Calculated properties

According to r2SCAN meta-GGA, Na2MoCl4F2 (space group C2/m) (remark: doubtful: the cell and its end members may not have kept one structure) has an E_mix (ref. Na2MoF6 and Na2MoCl6, both P-31m) of 0.835 meV atom⁻¹.